Simulation summary

isolated Al adatom on strained Ir(111) (in-plane ε$_{xx}$ = ε$_{yy}$ = −1.5%); RPBE (remark: not checked against measurements); ΔE$_{hop}$, easy direction 0.186 eV